Relaxed structures from a DFT study of these cases:
- an O vacancy with 2 N in place of 2 O beside it near the interface of Al2O3 on As-terminated In0.5Ga0.5As(001)
- an O vacancy near the interface of Al2O3 on As-terminated In0.5Ga0.5As(001)

They can include metastable forms and reference structures, such as a clean host or a free molecule. Learned potentials proposed many of the starting structures, and made any amorphous part.

A periodic cell (Al58As56Ga24H4In24N2O78), relaxed in r2SCAN:
246
Lattice="11.849 0 0 0 11.7451 0 -0.5169 -0.4714 31.2563" pbc="T T T"
As 0.873 0.667 0.195
As 8.006 2.11 0.184
As 4.171 4.704 0.194
As 8.077 7.805 0.221
As 10.598 4.742 0.298
As 0.619 6.46 0.329
H 5.264 5.725 0.47
As 9.601 9.72 0.62
As 3.403 9.309 0.67
In 11.758 2.695 1.526
In 5.701 2.872 1.63
In 5.72 8.707 1.596
Ga 2.574 11.42 1.627
Ga 8.511 -0.01 1.727
Ga 8.955 5.894 1.748
Ga 2.542 5.694 1.801
In 11.686 8.51 1.809
As 4.052 1.26 2.973
As 10.042 1.358 3.1
As 7.343 4.371 3.054
As 1.364 4.086 3.228
As 4.105 7.123 3.154
As 7.221 10.154 3.186
As 1.308 10.06 3.289
As 10.077 7.222 3.428
Ga 8.623 2.79 4.547
Ga 2.77 2.674 4.622
In 5.64 5.635 4.642
Ga 2.732 8.57 4.649
In 5.58 11.606 4.613
In 11.643 5.581 4.72
Ga 8.589 8.668 4.718
In 11.503 11.545 4.652
As 7.249 1.305 6.037
As 1.345 1.234 6.079
As 4.091 4.129 6.122
As 9.956 4.172 6.124
As 1.37 7.11 6.128
As 7.205 7.152 6.11
As 4.05 10.082 6.107
As 9.952 10.098 6.169
In 5.673 2.686 7.61
In 11.586 2.696 7.566
Ga 2.704 5.617 7.558
Ga 8.584 5.674 7.561
In 5.628 8.613 7.607
In 11.575 8.57 7.582
Ga 2.67 11.511 7.579
Ga 8.571 11.575 7.56
As 9.959 1.244 9.025
As 1.318 4.187 9.029
As 4.035 7.085 9.027
As 9.941 7.122 9.044
As 7.233 10.101 9.045
As 4.048 1.216 9.055
As 7.24 4.203 9.052
As 1.312 10.046 9.052
Ga 2.677 2.707 10.483
Ga 8.605 2.712 10.487
In 5.602 5.631 10.531
In 11.517 5.614 10.5
Ga 2.656 8.522 10.492
Ga 8.581 8.617 10.514
In 11.54 11.513 10.505
In 5.636 11.511 10.566
As 1.281 1.278 11.935
As 4.058 9.945 11.945
As 7.233 1.298 11.994
As 4.032 4.124 12.006
As 9.967 4.105 11.988
As 1.246 7.084 11.962
As 7.189 7.132 11.956
As 9.959 10.066 12
Ga 8.542 5.602 13.335
Ga 2.662 11.471 13.257
Ga 8.618 -0.15 13.444
Ga 2.574 5.561 13.4
In 11.573 2.684 13.536
In 5.612 8.52 13.55
In 11.537 8.568 13.483
In 5.649 2.708 13.559
As 3.983 1.087 14.792
As 9.847 7.022 14.808
As 1.297 10.174 14.804
As 3.853 7.019 14.877
As 7.269 10.123 14.868
As 1.321 4.122 15.04
As 7.192 4.329 14.984
As 9.985 1.241 15.055
In 11.481 5.666 16.341
Ga 8.61 8.598 16.288
Ga 2.687 8.742 16.258
Ga 2.639 2.39 16.405
Ga 8.586 2.841 16.376
In 5.47 11.355 16.36
In 5.334 5.574 16.492
In 11.532 11.392 16.558
As 0.589 7.865 17.46
H 8.303 0.211 17.621
As 6.379 7.759 17.556
As 7.194 1.249 17.667
As 4.445 3.396 17.662
As 10.457 9.343 17.849
As 1.772 0.552 17.895
As 4.504 9.424 17.871
As 9.969 4.394 18.035
H 0.882 7.565 18.911
Al 2.921 4.032 19.317
O 9.564 -0.242 19.616
Al -0.327 3.933 19.818
O 1.302 4.678 19.89
Al 9.398 5.952 19.983
Al 6.602 7.689 19.969
Al 7.387 1.609 20.071
O 3.706 5.4 20.123
Al 1.529 1.27 20.182
O 6.925 9.501 20.157
O 4.594 0.309 20.302
O 10.445 7.259 20.312
Al 10.278 1.091 20.364
O -0.1 2.184 20.359
Al 8.373 10.526 20.41
O 8.995 2.325 20.462
O 2.841 2.535 20.457
N 7.746 6.37 20.476
Al 5.676 10.767 20.684
Al 4.488 1.911 20.798
O 6.132 2.633 20.795
O 7.209 0.054 20.945
Al 2.169 5.841 21.122
O 10.404 4.551 21.219
Al 4.785 5.702 21.504
N 5.499 7.389 21.514
O 2.569 7.578 21.462
Al 10.083 8.195 21.691
O 1.137 0.353 21.754
O 9.267 9.831 21.797
Al 9.395 3.176 21.986
O -0.115 8.922 22.007
O 10.44 0.743 22.122
O 4.743 10.1 22.086
O 0.708 6.027 22.194
Al 7.234 6.572 22.223
Al 4.076 8.391 22.167
O 6.199 4.967 22.373
Al 6.268 3.214 22.512
O 3.317 5.161 22.472
Al 0.792 10.45 22.492
O 4.411 2.576 22.565
Al 1.145 7.785 22.578
Al 0.102 1.764 22.735
O 1.212 3.296 22.689
O 7.965 2.566 22.816
O 9.008 7.183 22.786
Al 2.938 3.545 22.905
Al -0.159 4.609 22.874
Al 9.854 11.03 22.962
O 2.117 9.5 23.077
O 10.692 3.064 23.159
Al 4.88 11.008 23.639
O 6.031 0.776 23.779
O 11.404 10.792 23.794
O 3.942 7.781 23.882
O 8.591 -0.192 24.05
Al 7.672 1.334 24.077
O 3.658 0.562 24.238
O 6.866 6.842 24.239
O 6.133 3.243 24.348
O 1.107 7.614 24.348
O 0.663 1.369 24.433
O 6.193 9.966 24.354
Al 4.765 1.961 24.473
O 8.484 5.017 24.491
Al 8.691 7.231 24.544
O 11.438 5.234 24.587
O 3.119 3.311 24.715
Al 2.574 8.746 24.703
O 8.975 8.929 24.793
Al 6.728 4.872 24.912
Al 5.233 7.198 24.882
O 3.87 10.032 24.946
Al 7.835 10.157 24.914
Al 0.091 -0.1 25.23
O 5.001 5.493 25.3
Al 1.689 2.377 25.465
Al 9.896 4.96 25.518
Al 0.736 6.312 25.467
Al 3.15 -0.269 25.778
O 8.086 1.76 25.785
Al 3.563 4.671 25.892
O 1.451 10.731 25.865
O 2.356 5.89 26.032
O 9.659 6.697 26.033
Al 5.429 9.894 26.02
O 5.03 2.038 26.29
O 10.706 0.458 26.411
O 5.364 8.144 26.378
O 2.568 1.256 26.494
O 0.911 3.473 26.48
O 2.339 8.47 26.457
Al 6.677 2.521 26.628
O 6.869 4.289 26.64
O 7.182 10.285 26.554
Al 9.642 1.916 26.714
O 9.874 3.669 26.7
O 4.541 11.131 26.964
O 0.258 6.791 27.175
O 11.178 9.383 27.22
Al 10.331 7.785 27.359
Al 1.185 9.585 27.378
O 3.554 3.869 27.498
Al 2.225 7.016 27.591
Al 3.654 2.06 27.651
Al 10.811 11.043 27.855
Al 5.253 7.696 28.105
O 8.643 8.454 28.142
Al 7.869 10.043 28.145
Al 1.179 3.643 28.175
O 7.035 2.094 28.295
Al 6.807 4.957 28.26
O 3.925 6.559 28.273
O 0.644 11.18 28.343
O 6.67 6.702 28.426
O 9.519 1.982 28.511
O 9.186 11.2 28.497
Al 9.759 3.776 28.683
O 1.809 5.349 28.718
Al 4.893 11.223 28.72
O 2.009 2.17 28.811
O -0.396 4.219 28.794
O 8.458 4.992 28.832
O 1.811 8.5 28.75
O 10.301 6.841 28.903
O 4.771 9.204 28.889
O 4.636 1.353 28.961
Al 3.711 4.92 29.009
O 6.723 11.147 28.997
Al 8.092 0.838 29.134
Al 0.013 5.955 29.061
Al 8.46 6.898 29.143
O 5.523 4.16 29.171
O 3.111 11.099 29.3
Al 1.671 0.48 29.431
Al 5.867 2.429 29.636
Al 3.11 9.333 29.662
H 9.474 9.506 30.44

A periodic cell (Al58As56Ga24H4In24N2O78), relaxed in r2SCAN:
246
Lattice="11.849 0 0 0 11.7451 0 -0.5169 -0.4714 31.2563" pbc="T T T"
As 7.984 2.073 0.052
As 0.868 0.659 0.24
As 4.202 4.745 0.234
As 8.111 7.797 0.217
H 5.305 5.78 0.404
As 10.646 4.9 0.483
As 0.68 6.555 0.584
As 9.618 9.743 0.58
As 3.448 9.364 0.726
In 11.802 2.757 1.543
In 5.803 2.914 1.61
In 5.797 8.762 1.586
Ga 2.638 11.494 1.648
Ga 8.544 0.039 1.692
Ga 2.65 5.75 1.932
Ga 8.992 5.992 1.897
In 11.688 8.677 1.912
As 4.134 1.339 2.998
As 10.079 1.41 3.103
As 7.396 4.421 3.107
As 4.209 7.211 3.22
As 7.288 10.213 3.203
As 1.436 4.115 3.287
As 1.396 10.165 3.359
As 10.129 7.347 3.536
In 5.669 -0.059 4.637
Ga 8.701 2.853 4.591
Ga 2.87 2.744 4.681
In 5.731 5.714 4.71
Ga 2.819 8.658 4.713
In 11.577 11.656 4.697
In 11.73 5.665 4.755
Ga 8.652 8.789 4.806
As 1.436 1.322 6.143
As 7.332 1.381 6.096
As 4.181 4.214 6.188
As 10.045 4.252 6.165
As 1.459 7.19 6.184
As 7.296 7.237 6.184
As 4.15 10.177 6.164
As 10.045 10.21 6.24
Ga 8.677 -0.062 7.638
In 11.693 2.806 7.624
Ga 2.807 5.713 7.628
Ga 8.695 5.764 7.624
In 11.681 8.674 7.64
Ga 2.776 11.611 7.645
In 5.779 2.787 7.675
In 5.733 8.716 7.674
As 4.156 1.325 9.133
As 10.079 1.354 9.098
As 1.431 4.282 9.107
As 7.352 4.3 9.126
As 4.146 7.188 9.097
As 10.062 7.215 9.111
As 1.427 10.145 9.121
As 7.348 10.198 9.12
In -0.171 -0.112 10.578
In 5.765 -0.114 10.636
Ga 2.798 2.823 10.583
Ga 8.732 2.82 10.565
In 5.728 5.75 10.606
In 11.652 5.726 10.579
Ga 2.788 8.639 10.568
Ga 8.712 8.717 10.586
As 1.419 1.378 12.044
As 1.391 7.199 12.042
As 7.318 7.248 12.044
As 4.193 10.069 12.024
As 7.378 1.395 12.075
As 10.098 4.221 12.065
As 4.161 4.261 12.104
As 10.107 10.169 12.068
Ga 2.829 -0.155 13.38
Ga 8.681 5.717 13.419
Ga 8.772 -0.062 13.526
Ga 2.723 5.722 13.519
In -0.155 2.796 13.623
In 5.797 2.828 13.621
In -0.145 8.694 13.558
In 5.772 8.686 13.636
As 4.172 1.211 14.893
As 9.985 7.178 14.877
As 1.471 10.264 14.928
As 4.019 7.225 15.013
As 7.436 10.242 14.999
As 10.118 1.325 15.138
As 1.44 4.268 15.106
As 7.353 4.427 15.056
Ga 2.807 2.582 16.444
In -0.26 5.81 16.394
Ga 8.79 8.717 16.421
In 5.764 -0.13 16.516
Ga 8.67 2.869 16.468
In 5.529 5.739 16.532
Ga 2.863 8.903 16.48
In -0.139 -0.223 16.641
As 0.735 7.968 17.611
As 4.618 3.6 17.666
As 6.678 7.792 17.768
H 8.408 0.395 17.874
As 1.974 0.72 17.868
As 7.325 1.467 17.97
As 10.11 4.427 18.037
As 10.634 9.483 17.985
As 4.833 9.636 18.093
H 1.012 7.614 19.059
Al 3.397 4.074 19.584
Al -0.034 4.021 19.745
O 9.719 -0.064 19.782
O 1.689 4.735 19.927
Al 1.585 1.296 20.154
Al 9.324 5.491 20.184
Al 7.27 7.796 20.156
O 7.157 9.549 20.156
O 0.028 2.3 20.325
O 9.094 7.323 20.405
Al 8.462 10.692 20.392
Al 10.328 1.363 20.464
O 2.978 2.502 20.48
O 9.074 2.561 20.579
O 4.581 5.078 20.626
Al 5.671 10.694 20.608
Al 7.47 1.777 20.695
O 7.121 0.064 20.846
O 5.94 2.704 20.762
O 10.825 4.872 20.995
Al 6.152 4.401 21.22
O 4.462 0.209 21.333
Al 4.444 1.913 21.269
N 7.971 4.868 21.292
Al 2.031 5.758 21.328
O 1.144 0.155 21.434
O 2.834 7.296 21.459
N 6.341 7.249 21.665
Al 9.962 8.22 21.749
O -0.134 8.775 21.77
O 9.283 9.894 21.81
Al 4.456 6.289 22.128
O 5.05 9.853 22.056
O 10.5 0.892 22.206
O 0.616 6.225 22.199
Al 0.668 10.421 22.23
Al 8.827 3.479 22.308
Al 1.357 7.89 22.47
O 7.8 2.064 22.568
O 3.08 5.135 22.634
O 1.04 3.406 22.67
Al -0.29 4.786 22.728
Al 7.524 6.124 22.658
Al 5.727 8.503 22.834
Al -0.162 2.061 22.858
O 4.165 2.562 22.863
O 5.956 4.976 22.932
Al 9.803 11.176 22.916
O 10.451 3.349 23.045
O 9.133 7.146 23.004
O 2.005 9.57 22.961
Al 2.751 3.538 23.115
Al 4.373 11.168 23.106
O 4.543 7.392 23.612
O 11.349 10.714 23.629
O 8.43 -0.273 23.933
O 5.76 0.355 23.933
Al 7.332 1.225 24.024
O 8.411 4.542 24.045
O 3.329 0.552 24.161
O 1.229 7.655 24.253
O 6.426 9.28 24.251
O 0.464 1.417 24.415
Al 4.665 1.792 24.455
O 11.382 5.29 24.478
O 6.248 2.734 24.561
O 7.07 6.617 24.569
Al 6.591 4.501 24.673
Al 8.723 7.391 24.742
O 3.885 9.949 24.667
Al 2.241 9.056 24.766
O 2.792 3.32 24.875
Al 7.866 10.09 24.873
O 9.161 9.007 25.044
Al 0.04 -0.189 25.06
Al 5.357 6.893 25.074
Al 9.795 4.8 25.239
Al 0.714 6.353 25.325
O 4.924 5.228 25.4
Al 1.495 2.289 25.582
O 1.428 10.595 25.601
Al 3.116 -0.321 25.707
O 7.993 1.477 25.749
Al 5.36 9.752 25.788
Al 3.404 4.585 25.99
O 9.518 6.448 26.004
O 2.253 5.856 26.054
O 10.656 0.301 26.266
O 4.78 1.977 26.311
Al 6.544 2.391 26.441
O 5.237 8.042 26.387
O 7.042 10.235 26.416
O 2.384 1.094 26.534
Al 9.541 1.731 26.538
O 9.789 3.517 26.453
O 6.921 4.16 26.504
O 2.284 8.505 26.5
O 0.659 3.325 26.599
O 4.447 10.939 26.834
O 0.161 6.901 26.907
O 11.112 9.284 27.236
Al 10.365 7.613 27.307
Al 1.083 9.469 27.476
O 3.304 3.794 27.602
Al 2.009 6.921 27.614
Al 3.474 1.961 27.681
Al 10.717 10.946 27.738
Al 7.774 9.918 28.001
O 6.903 1.965 28.148
Al 6.763 4.835 28.112
Al 5.127 7.589 28.113
O 8.565 8.318 28.052
Al 1.049 3.594 28.244
O 9.412 1.881 28.323
Al 9.666 3.668 28.318
O 3.782 6.456 28.29
O 0.552 11.115 28.261
O 9.081 11.096 28.349
O 6.564 6.574 28.396
Al 4.79 11.071 28.609
O 8.416 4.873 28.728
O 1.89 2.084 28.849
O 1.512 5.358 28.755
O 1.688 8.384 28.814
O 4.522 1.213 28.924
O 11.269 4.04 28.902
O 10.286 6.722 28.89
O 4.668 9.098 28.896
O 6.631 11.02 28.874
Al 7.979 0.734 28.956
O 5.463 4.043 29.049
Al 3.713 4.832 29.047
Al 8.402 6.789 29.08
O 2.986 10.976 29.196
Al 1.571 0.382 29.401
Al 5.794 2.297 29.507
Al -0.194 5.709 29.477
Al 3.019 9.237 29.671
H 9.533 9.494 30.405

A periodic cell (Al58As56Ga24H4In24N2O78), relaxed in r2SCAN:
246
Lattice="11.849 0 0 0 11.7451 0 -0.5169 -0.4714 31.2563" pbc="T T T"
As 7.95 2.05 0.12
As 0.851 0.644 0.235
As 4.16 4.731 0.244
As 8.108 7.803 0.23
H 5.263 5.759 0.448
As 10.595 4.826 0.468
As 0.627 6.494 0.583
As 9.608 9.743 0.604
As 3.414 9.332 0.711
In 11.775 2.716 1.553
In 5.756 2.892 1.615
In 5.769 8.739 1.565
Ga 2.608 11.46 1.641
Ga 8.512 0.016 1.714
Ga 2.612 5.71 1.93
Ga 8.96 5.96 1.876
In 11.668 8.634 1.901
As 4.098 1.306 2.991
As 10.054 1.378 3.112
As 7.359 4.397 3.098
As 4.174 7.185 3.202
As 7.253 10.178 3.2
As 1.402 4.081 3.288
As 1.366 10.129 3.347
As 10.1 7.306 3.52
Ga 8.67 2.828 4.57
In 5.635 11.654 4.62
Ga 2.837 2.705 4.67
In 11.697 5.632 4.742
In 5.695 5.687 4.689
Ga 2.793 8.625 4.692
In 11.549 11.615 4.686
Ga 8.621 8.748 4.784
As 1.409 1.279 6.129
As 7.306 1.346 6.066
As 10.015 4.216 6.146
As 4.122 10.141 6.143
As 4.155 4.178 6.167
As 1.435 7.154 6.159
As 7.266 7.2 6.165
As 10.015 10.166 6.219
Ga 8.645 -0.098 7.6
In 5.757 2.746 7.64
In 11.666 2.769 7.594
Ga 2.78 5.676 7.594
Ga 8.667 5.725 7.593
In 11.656 8.633 7.605
In 5.703 8.679 7.645
Ga 2.75 11.568 7.619
As 4.138 1.282 9.094
As 10.045 1.317 9.058
As 1.408 4.244 9.07
As 7.329 4.255 9.091
As 4.116 7.148 9.065
As 10.041 7.17 9.072
As 1.403 10.097 9.089
As 7.321 10.161 9.082
In 11.643 -0.155 10.519
Ga 2.783 2.781 10.527
Ga 8.712 2.784 10.528
In 11.633 5.687 10.539
Ga 2.758 8.591 10.536
Ga 8.688 8.674 10.524
In 5.739 -0.158 10.598
In 5.697 5.697 10.554
As 1.39 1.339 11.964
As 7.355 1.355 12.031
As 10.089 4.179 12.027
As 1.37 7.145 12.017
As 7.299 7.197 11.97
As 4.164 10.026 11.985
As 10.085 10.113 12.003
As 4.137 4.211 12.059
Ga 2.773 -0.192 13.305
Ga 8.759 -0.114 13.442
Ga 8.666 5.689 13.351
Ga 2.703 5.655 13.486
In -0.175 8.653 13.509
In -0.136 2.763 13.565
In 5.785 2.796 13.575
In 5.742 8.601 13.558
As 4.097 1.199 14.807
As 9.956 7.141 14.832
As 1.447 10.22 14.869
As 7.419 10.167 14.886
As 10.162 1.232 15.032
As 7.355 4.402 14.985
As 4.006 7.148 14.965
As 1.439 4.205 15.104
Ga 8.798 2.863 16.279
In -0.241 5.819 16.334
In 5.595 11.422 16.294
Ga 8.763 8.692 16.367
Ga 2.825 8.834 16.398
Ga 2.819 2.506 16.483
In 5.521 5.673 16.503
In -0.119 11.468 16.624
As 7.274 1.354 17.507
H 8.358 0.287 17.615
As 0.723 7.943 17.583
As 4.646 3.544 17.682
As 6.615 7.814 17.663
As 2.02 0.582 17.906
As 10.161 4.301 17.898
As 10.607 9.44 17.95
As 4.728 9.599 18.007
H 1.04 7.616 19.025
Al 3.354 4.148 19.538
O 9.637 -0.055 19.639
Al 0.101 3.996 19.637
O 1.679 4.777 19.818
Al 7.313 1.771 19.867
Al 7.12 7.927 20.021
O 7.036 9.674 20.112
Al 1.598 1.317 20.165
O 0.008 2.236 20.159
O 8.923 2.524 20.168
Al 9.326 4.304 20.185
Al 10.265 1.363 20.338
O 2.986 2.517 20.406
Al 8.387 10.771 20.361
O 4.079 5.34 20.618
O 8.817 7.528 20.617
Al 5.633 10.79 20.63
O 7.075 0.228 20.687
O 6.005 2.705 20.701
O 10.915 4.602 20.936
Al 4.447 1.963 21.21
Al 2.309 5.915 21.214
O 4.417 0.252 21.324
O 2.544 7.619 21.262
N 8.228 4.692 21.586
N 6.338 7.208 21.573
O 1.046 0.429 21.684
Al 9.898 8.395 21.783
O -0.231 8.915 21.807
O 9.176 10.049 21.822
Al 8.007 6.468 21.929
Al 6.715 3.653 22.013
O 10.383 0.967 22.083
O 0.704 6.15 22.113
O 5.102 9.916 22.08
Al 4.794 5.993 22.225
Al 0.604 10.528 22.324
Al 1.241 7.911 22.389
O 1.201 3.327 22.597
Al 0.042 1.893 22.711
Al -0.1 4.701 22.683
O 7.807 2.375 22.79
O 4.265 2.64 22.806
O 3.128 5.309 22.797
Al 5.713 8.473 22.782
Al 9.723 11.318 22.919
Al 9.016 3.644 22.968
O 5.955 4.83 23.036
O 9.21 7.223 23.048
O 1.939 9.692 22.991
O 10.675 3.254 23.106
Al 2.857 3.659 23.101
Al 4.39 11.226 23.143
O 4.647 7.316 23.577
O 11.254 10.86 23.666
O 5.765 0.466 23.934
O 8.379 -0.185 23.98
O 3.347 0.629 24.171
Al 7.321 1.319 24.155
O 1.181 7.719 24.203
O 6.406 9.262 24.231
O 0.51 1.429 24.411
O 8.605 4.496 24.442
Al 4.647 1.904 24.502
O -0.361 5.272 24.491
O 3.88 10.006 24.645
O 6.246 2.84 24.683
Al 2.207 9.113 24.718
Al 8.694 7.34 24.785
Al 7.839 10.092 24.849
O 2.924 3.313 24.863
Al 6.689 4.669 24.873
O 7.09 6.55 24.86
O 9.111 8.993 25.031
Al 0.015 -0.109 25.118
Al 5.381 6.941 25.121
Al 0.775 6.404 25.294
Al 1.542 2.334 25.538
Al 10.018 4.862 25.492
O 4.954 5.284 25.501
O 1.405 10.646 25.627
Al 3.11 -0.268 25.706
Al 5.34 9.783 25.788
O 8.015 1.564 25.852
Al 3.435 4.621 26.007
O 2.305 5.911 26.037
O 9.63 6.524 26.067
O 10.661 0.389 26.344
O 4.793 1.98 26.374
O 5.199 8.105 26.416
O 2.289 8.551 26.449
O 7.024 10.275 26.397
O 2.384 1.14 26.539
Al 6.535 2.452 26.541
O 0.749 3.413 26.558
Al 9.549 1.807 26.684
O 9.884 3.567 26.678
O 6.928 4.195 26.66
O 4.425 10.964 26.841
O 0.221 6.922 26.913
O 11.13 9.336 27.219
Al 10.424 7.663 27.321
Al 1.106 9.536 27.432
O 3.313 3.824 27.621
Al 2.057 6.991 27.573
Al 3.475 1.989 27.703
Al 10.72 10.981 27.773
Al 7.773 9.959 27.98
Al 5.143 7.642 28.138
O 8.585 8.372 28.076
O 6.894 1.997 28.24
Al 1.09 3.629 28.226
Al 6.759 4.892 28.241
O 3.795 6.517 28.308
O 0.558 11.151 28.274
O 9.076 11.133 28.364
O 9.401 1.913 28.478
Al 9.683 3.702 28.536
O 6.576 6.641 28.452
Al 4.786 11.104 28.617
O 8.426 4.942 28.84
O 1.593 5.389 28.767
O 1.705 8.437 28.772
O 1.886 2.111 28.855
O 11.344 4.094 28.943
O 10.336 6.778 28.906
O 4.673 9.149 28.921
O 6.63 11.047 28.873
Al 7.958 0.746 29.022
O 4.508 1.241 28.964
O 5.439 4.091 29.136
Al 3.649 4.897 29.063
Al 8.432 6.852 29.1
O 2.984 11.011 29.214
Al 1.571 0.413 29.412
Al -0.112 5.779 29.451
Al 5.758 2.336 29.568
Al 3.015 9.272 29.669
H 9.507 9.505 30.427

A periodic cell (Al58As56Ga24H4In24N2O78, charge -1, net moment 1 μB), relaxed in r2SCAN:
246
Lattice="11.849 0 0 0 11.7451 0 -0.5169 -0.4714 31.2563" pbc="T T T"
As 4.037 4.736 0.101
As 0.994 0.675 0.267
As 8.18 7.649 0.293
As 8.465 1.809 0.407
As 10.637 4.689 0.413
H 5.242 5.613 0.389
As 0.631 6.388 0.501
As 3.561 9.333 0.6
As 9.716 9.559 0.678
In 6.032 2.688 1.308
In 11.794 2.637 1.621
In 5.873 8.661 1.55
Ga 2.763 11.435 1.624
Ga 8.755 11.579 1.828
Ga 2.637 5.66 1.873
Ga 9.041 5.797 1.897
In 11.778 8.49 1.922
As 4.288 1.28 2.922
As 7.412 4.227 3.046
As 4.246 7.11 3.166
As 10.224 1.236 3.281
As 1.481 4.027 3.292
As 1.493 10.04 3.307
As 7.354 10.062 3.253
As 10.197 7.162 3.534
Ga 2.977 2.634 4.612
Ga 8.748 2.719 4.592
In 5.789 5.578 4.625
In 5.725 11.587 4.608
Ga 2.891 8.546 4.68
In -0.062 5.529 4.796
Ga 8.717 8.613 4.8
In 11.735 11.473 4.779
As 7.388 1.241 6.108
As 1.576 1.199 6.152
As 4.256 4.098 6.163
As 10.09 4.111 6.188
As 1.53 7.078 6.181
As 7.354 7.058 6.172
As 4.211 10.063 6.151
As 10.118 10.031 6.25
In -0.091 2.639 7.587
Ga 2.87 5.582 7.597
Ga 8.747 5.611 7.644
In 5.786 8.565 7.614
Ga 8.736 11.523 7.613
In 5.831 2.654 7.661
In -0.109 8.512 7.661
Ga 2.859 11.477 7.668
As 10.14 1.19 9.079
As 1.482 4.14 9.07
As 4.212 7.05 9.075
As 10.113 7.063 9.146
As 1.484 9.994 9.146
As 7.387 10.035 9.087
As 4.232 1.19 9.161
As 7.406 4.133 9.154
Ga 8.796 2.629 10.566
Ga 2.841 2.7 10.553
In -0.142 5.54 10.576
In 5.78 5.616 10.59
Ga 2.856 8.474 10.561
Ga 8.726 8.571 10.571
In -0.158 11.459 10.585
In 5.828 11.453 10.63
As 1.443 1.251 11.99
As 1.476 6.999 12.035
As 4.256 9.897 12.04
As 7.46 1.174 12.096
As 4.204 4.137 12.088
As 10.131 4.052 12.076
As 7.356 7.103 12.062
As 10.065 10.028 12.084
Ga 2.848 11.463 13.293
Ga 8.706 5.555 13.426
In -0.175 8.468 13.42
In 5.876 2.689 13.516
In -0.13 2.609 13.612
Ga 2.809 5.567 13.572
In 5.823 8.515 13.684
Ga 8.757 11.474 13.674
As 1.375 10.117 14.695
As 4.285 1.048 14.764
As 10.105 6.935 14.854
As 7.361 4.238 15.037
As 1.5 4.036 15.111
As 4.085 7.076 15.109
As 10.144 1.213 15.218
As 7.453 9.966 15.215
Ga 2.935 2.337 16.316
Ga 2.746 8.86 16.252
In -0.192 5.555 16.445
Ga 8.94 8.348 16.506
In -0.145 11.241 16.533
Ga 8.739 2.843 16.563
In 5.59 5.505 16.599
In 5.666 11.432 16.551
As 0.813 7.78 17.475
As 2.05 0.436 17.796
As 4.511 3.412 17.805
H 8.414 0.332 17.913
As 7.305 1.366 17.918
As 7.288 6.976 17.933
As 10.752 9.258 18.002
As 3.712 10.324 17.986
As 10.084 4.435 18.179
H 1.272 7.54 18.9
Al 2.932 4.048 19.394
O 9.709 -0.201 19.728
O 1.351 4.77 19.713
Al -0.164 3.775 19.845
Al 8.767 6 19.755
O 0.049 1.989 19.917
O 6.902 9.941 19.943
Al 6.935 8.182 19.962
Al 1.609 1.088 20.112
O 4.551 0.509 20.31
Al 7.471 1.925 20.408
O 8.76 7.781 20.384
Al 10.436 1.126 20.503
O 9.19 2.406 20.51
O 2.699 2.555 20.479
O 3.724 5.249 20.515
Al 8.358 10.84 20.488
Al 4.449 2.137 20.691
O 6.032 2.962 20.674
Al 5.675 11.046 20.728
Al 2.054 5.975 20.995
N 5.576 7.65 21.037
O 7.183 0.307 21.091
Al 5.219 5.939 21.097
O 1.181 -0.035 21.333
N 8.537 5.167 21.351
O 2.631 7.631 21.404
O 0.347 6.538 21.545
O 11.152 3.952 21.561
Al 9.821 8.413 21.692
Al 9.253 3.578 21.894
O -0.331 9.038 21.851
O 9.062 10.026 21.895
Al 4.195 8.448 21.97
O 4.746 10.202 22.03
O 10.527 0.817 22.277
O 4.317 2.806 22.442
Al 6.101 3.456 22.432
Al 1.067 7.986 22.37
Al 0.607 10.527 22.42
O 7.71 2.625 22.515
O 1.93 4.902 22.469
O 6.053 5.226 22.459
Al 0.12 5.144 22.584
Al 7.883 6.077 22.806
Al 2.682 3.389 22.861
O 9.293 7.322 23
O 1.894 9.517 23.05
Al 9.683 10.985 23.246
Al 11.34 2.021 23.303
O 1.201 2.568 23.328
O 9.989 3.142 23.594
Al 4.753 11.113 23.603
O 5.838 0.884 23.724
O 4.08 7.848 23.696
O 11.356 10.824 23.856
O 8.445 0.197 24.041
Al 7.412 1.642 24.001
O 1.211 7.381 24.049
O 3.497 0.653 24.132
O 7.055 7.223 24.164
O 6.105 3.243 24.276
O 8.246 5.001 24.329
O 11.381 5.285 24.272
O 6.102 10.179 24.397
Al 4.611 2.06 24.47
Al 2.559 8.669 24.543
O 8.997 9.592 24.534
O 3.219 3.45 24.632
Al 8.749 7.86 24.609
Al 9.878 4.418 24.84
Al 5.38 7.305 24.75
O 3.724 10.094 24.848
O -0.129 1.544 24.99
Al 7.678 10.616 25
Al 6.655 4.715 25.096
Al 1.43 2.513 25.215
O 5.109 5.597 25.275
Al 0.781 6.165 25.284
Al -0.19 -0.147 25.405
Al 2.969 -0.172 25.669
Al 3.586 4.762 25.83
O 7.794 1.758 25.853
O 2.448 6.035 25.906
O 1.304 10.892 25.943
O 9.476 7.117 25.973
Al 5.278 9.973 26.002
O 0.915 3.847 26.202
O 2.398 1.446 26.259
O 4.903 2.13 26.291
O 5.298 8.209 26.28
O 2.177 8.572 26.295
O 9.796 3.568 26.392
O 10.261 0.156 26.483
Al 9.453 1.776 26.58
O 7.061 10.372 26.627
O 6.801 4.18 26.752
O 0.249 6.833 26.837
Al 6.507 2.424 26.897
O 4.37 11.258 26.864
Al 10.557 7.658 27.216
O 11.099 9.364 27.257
Al 1.089 9.685 27.334
Al 2.087 7.112 27.443
Al 3.413 2.173 27.531
O 3.391 3.99 27.456
Al 1.069 3.804 27.948
Al 5.181 7.737 28.011
Al 10.568 10.931 27.991
O 3.786 6.673 28.194
O 9.295 2.064 28.334
Al 9.645 3.826 28.262
Al 6.719 4.973 28.331
Al 7.628 10.15 28.3
O 6.561 6.706 28.393
O 0.409 11.25 28.37
O 8.331 8.599 28.456
Al 4.699 -0.382 28.634
O 1.761 2.244 28.598
O 6.813 2.202 28.615
O 11.304 4.227 28.64
O 1.731 8.57 28.642
O 8.432 5.035 28.741
O 1.609 5.469 28.653
O 4.682 9.285 28.727
O 9.001 11.232 28.716
O 10.319 6.88 28.819
O 4.364 1.472 28.869
O 6.484 -0.415 29.023
Al 3.551 5.07 28.978
O 5.328 4.293 29.147
Al 8.407 6.967 29.096
O 2.936 11.136 29.176
Al 7.969 0.926 29.276
Al -0.13 5.839 29.346
Al 1.506 0.558 29.358
Al 3.047 9.369 29.56
Al 5.438 2.578 29.773
H 9.575 9.371 30.505
